DFT results

formula; system; functional; remark; result
amorphous SiO2 surface with an OH density of 4.1 nm⁻²; "reaction [C2H5O]* + MoF6 → F* + [C2H5O]MoF5 at a full inhibitor layer of ethanol (bound by EtOH + OH* → C2H5O* + H2O; 3.4 per nm²), lateral cell area: 1.45 nm²"; r2SCAN+rVV10; "not checked against measurements; one patch of a glass that a learned potential made; the slab has a lower form"; "transition-state energy (relative to the separated reactants) 0.36 eV; activation barrier (from the adsorbed state) 0.78 eV; reaction energy (from the separated reactants to the adsorbed products) -1.12 eV; reaction energy (from the separated reactants to the separated products) -0.47 eV"
bare Ru(0001); "reaction SiH3(NiPr2) → SiH2(NiPr2)* + H* (SiH3(NiPr2) = (diisopropylamino)silane) at a full inhibitor layer of aniline (bound by aniline → C6H6N* + ½ H2; 1.9 per nm²), 1.57 nm² cell"; r2SCAN+rVV10; not checked against measurements; "transition-state energy (relative to the separated reactants) -3.37 eV; reaction energy (from the separated reactants to the adsorbed products) -3.51 eV"